Simulation summary

| crystal | space group | system | theory | result | expt. |
|---|---|---|---|---|---|
| CdI2-type SnSe$_{2}$ | - | - | GW (G₀W₀@PBE) | calculated smallest direct gap 1.773 eV | smallest direct gap 1.97 eV (CdI2 type, single crystal, 77 K, allowed direct transitions, optical absorption edge) |
| AgTeO$_{3}$ | No. 11 | - | DFT-HSE06 | calculated smallest direct gap 2.611 eV | - |
| Sn$_{3}$PtS$_{3}$Se$_{5}$ | No. 156 | - | DFT-HSE06 | calculated smallest direct gap 1.630 eV | - |
| SnH3BrClF | Pnma | - | HSE06+D3(BJ) | calculated smallest direct gap 4.151 eV; hole mass (harmonic mean over directions) 3.343 m_e; shear modulus (Hill average) 2.22 GPa; Young's modulus (Hill average) 5.68 GPa; Poisson's ratio (Hill average) 0.278 | - |
| LuInSe$_{2}$ | No. 160 | - | vdW-DF | calculated smallest direct gap 1.905 eV | - |
| monoclinic Te2SeSO8 | Cm, #8 | +1% uniaxial strain along [010], other dimensions held | MN15 | calculated smallest direct gap 6.135 eV | - |
| C4TeS5 | Pc | at 2 GPa | vdW-DF2 | calculated smallest direct gap 0.877 eV | - |
| CaPb$_{2}$Te$_{3}$ | No. 71 | constrained to the CaSn$_{2}$Te$_{3}$ lattice | DFT-HSE06 | calculated smallest direct gap 1.810 eV | - |
| H$_{3}$PO$_{4}$ | No. 8 | - | rev-vdW-DF2 | calculated smallest direct gap 6.031 eV | - |
| C$_{22}$H$_{17}$N | No. 5 | - | r²SCAN+D3(BJ) | calculated smallest direct gap 2.985 eV | - |
| C$_{3}$H$_{5}$N$_{9}$ | No. 2 | ε$_{biax}$ = -2% in the (001) plane | HISS | calculated smallest direct gap 5.353 eV; hole mass (harmonic mean over directions) 4.900 m_e | - |
| ScSb3Se4TeS | Pm | at 4.5 GPa | r²SCAN0 | calculated smallest direct gap 1.384 eV | - |